Simulation summary

Compound  Space group  Method  Remark  Enthalpy of mixing ΔH_mix from the P-3m1 end members Ba₅Nb₄O₁₅ and Sr₅Nb₄O₁₅ [meV atom⁻¹]
Ba2Sr3Nb4O15  P3m1  N12  doubtful: it includes the strain energy of another functional's geometry  3.634